Formula  Case  Theory  Remark  ΔE relative to on-surface F [eV]
interstitial fluorine just below the silicon-terminated (10-12) surface of TaSi<sub>2</sub>  F coverage 4.9 atoms/nm² (5 per cell), most weakly bound atom at its most stable subsurface site within 2.15 Å of the surface, the rest staying adsorbed  BEEF-vdW on rescaled rev-vdW-DF2 geometries  the same calculation in rev-vdW-DF2 missed its lab check on pure metals; a host atom moved far off its site  3.57
F absorbed interstitially just under the (111) surface of Pd  F coverage 10.1 atoms/nm² (6 per cell), most weakly bound atom at its most stable subsurface site within 2.15 Å of the surface, the rest staying adsorbed  rev-vdW-DF2  this method missed its lab check on pure metals; a host atom moved far off its site; metastable, as a structure with a displaced host atom lies lower; reference state: metastable, as a structure with a displaced host atom lies lower  0.48
subsurface interstitial F under the Si-terminated tetragonal WSi2(112) surface  the most weakly bound atom of an adsorbed layer of 9.7 F atoms/nm² (8 per cell), with the others left on the surface, most stable site 2.15 to 4.3 Å deep  BEEF-vdW on rescaled rev-vdW-DF2 geometries  the same calculation in rev-vdW-DF2 missed its lab check on pure metals; metastable, as a structure with a displaced host atom lies lower; reference state: metastable, as a structure with another adatom moved lies lower  5.10
interstitially dissolved F in the subsurface region of RuAl(110) terminated by Al and Ru  F coverage 5.3 atoms/nm² (4 per cell), most weakly bound atom at its most stable subsurface site within 2.15 Å of the surface, the rest staying adsorbed  r2SCAN+rVV10 on rescaled rev-vdW-DF2 geometries  the same calculation in rev-vdW-DF2 missed its lab check on pure metals; the slab may have a lower magnetic state  4.37